Simulation summary

HSE predicts that a potassium interstitial defect neighboring boron at the silicon position in low quartz (silica) (in its lowest form at each charge) (remark: the supercell may bias an open shell's anisotropy; not checked against measurements) has a change in defect formation energy at -1.5% volumetric strain under hydrostatic deformation, charge state +1, Fermi level at the VBM of 106 meV, a change in defect formation energy at +1.5% volumetric strain under hydrostatic deformation, charge state +1, Fermi level at the VBM of -98 meV, a formation energy at -2% (001) biaxial strain relative to the unstrained crystal, charge state +1, Fermi level at the valence band maximum of 262 meV, a change in defect formation energy at -1% strain under uniaxial stress along [100] for charge state +1, most favorable orientation, Fermi level at the VBM of -4 meV and a change in defect formation energy at +1% strain under uniaxial stress along [100] for charge state +1, most favorable orientation, Fermi level at the VBM of -100 meV.
HSE predicts that a vacancy on the silicon sublattice neighboring boron at the silicon position in zinc-blende silicon carbide (in its lowest form at each charge) (remark: the spin is unsure; the pair may not be bound; not checked against measurements) has a change in defect formation energy at -1.5% volumetric strain under hydrostatic deformation, charge state -2, Fermi level at the VBM of -83 meV, a change in defect formation energy at +1.5% volumetric strain under hydrostatic deformation, charge state -2, Fermi level at the VBM of 64 meV, a ΔE_f at -2% biaxial strain in the (001) plane, lowest-energy defect orientation, q = -2, E_F = E_VBM of -412 meV, a ΔE_f at +2% biaxial strain in the (001) plane, lowest-energy defect orientation, q = -2, E_F = E_VBM of -298 meV, a change in defect formation energy at -1% strain under uniaxial stress along [110] for charge state -2, most favorable orientation, Fermi level at the VBM of -206 meV and a change in defect formation energy at +1% strain under uniaxial stress along [110] for charge state -2, most favorable orientation, Fermi level at the VBM of -88 meV.
HSE predicts that Si on Zr's site next to Ti on Zr's site in monoclinic ZrO2 in P21/c (in its lowest form at each charge) (remark: the supercell may bias an open shell's anisotropy; not checked against measurements) has a change in defect formation energy at -1.5% volumetric strain under hydrostatic deformation, charge state -1, Fermi level at the VBM of -5 meV, a change in defect formation energy at +1.5% volumetric strain under hydrostatic deformation, charge state -1, Fermi level at the VBM of 20 meV, a formation energy at -2% (001) biaxial strain relative to the unstrained crystal, charge state -1, Fermi level at the valence band maximum of -348 meV, a formation energy at +2% (001) biaxial strain relative to the unstrained crystal, charge state -1, Fermi level at the valence band maximum of 174 meV, a change in defect formation energy at -1% strain under uniaxial stress along [100], charge state -1, Fermi level at the VBM of -7 meV and a change in defect formation energy at +1% strain under uniaxial stress along [100], charge state -1, Fermi level at the VBM of 10 meV.
HSE gives strontium at the hafnium position neighboring carbon at the oxygen position in monoclinic hafnium oxide (in its lowest form at each charge) (remark: the pair may not be bound; the supercell may bias an open shell's anisotropy; not checked against measurements) a change in defect formation energy at -1.5% volumetric strain under hydrostatic deformation, charge state -3, Fermi level at the VBM of 439 meV, a change in defect formation energy at +1.5% volumetric strain under hydrostatic deformation, charge state -3, Fermi level at the VBM of -417 meV, a formation energy at -2% (001) biaxial strain relative to the unstrained crystal, charge state -3, Fermi level at the valence band maximum of 980 meV, a formation energy at +2% (001) biaxial strain relative to the unstrained crystal, charge state -3, Fermi level at the valence band maximum of -897 meV, a change in defect formation energy at -1% strain under uniaxial stress along [100], charge state -3, Fermi level at the VBM of 227 meV and a change in defect formation energy at +1% strain under uniaxial stress along [100], charge state -3, Fermi level at the VBM of -232 meV.